Calculated properties

r²SCAN gives Cu2GaGe (P3m1) (no spin) a mean atomic volume of 16 Å^3/atom.
HSE06 predicts that TlAgF4 (R-3m) has a theoretical E_gap of 1.5 eV.
r²SCAN predicts that Ba2Ge2Bi (C2/m) has a ΔEf of -0.7 eV/atom.
r²SCAN gives VCoRuSi (P4/nmm) a calculated density of 8.22 g/cm³, an energy above the lowest-energy combination of other phases of 17 meV/atom, a cohesive energy Ec of 5.63 eV/atom and a density of states at the Fermi energy of 0.49 per eV per atom.
r²SCAN predicts that Sc3RhC4 (001) (Immm) has an electron work function of 1.9 eV.
r²SCAN predicts that ZnGe2MoO8 (P2) has an incompressibility of 190 GPa.
r2SCAN+D4 predicts that Bi2Sb2Se3 (R-3m) has a magnetic moment of 0.0 μ_B/atom.
r²SCAN gives Zn2HfO4 (R-3m) a mean atomic volume of 12 Å^3/atom.